4H-SiC, Cl-F pair (Cl_C–F_i), 4H polytype, charge -1, spin 1/2, on the hexagonal site of C, about C1 symmetry, nucleus: Cl with 3 Si at 2.03 to 2.53 Å and 1 F at 2.20 Å, part of the defect, 2.53 Å from the atom with the most spin by r2SCAN on HSE06 geometries (remark: the isotropic part lacks core polarization; in a test radical the isotropic part was over 25% off the all-electron value) → a_iso(³⁵Cl) 21.0 MHz, b(³⁵Cl) (with A∥ = a + 2b) 2.33 MHz